## Ru(0001) (clean surface), Cl atom (bonded to 3 Ru of the surface) of the adsorbed product of the step MoO2Cl2 → MoO2Cl* + Cl*, coverage = 0.99/nm2
r2SCAN+rVV10 results
remark: the product may have lower forms
shortest adsorbate–surface Cl–Ru distance: 2.45 Å
d_max(Cl–Ru_surf): 2.48 Å
vertical offset Δz from the highest non-H atom of the pre-adsorption surface: 1.9 Å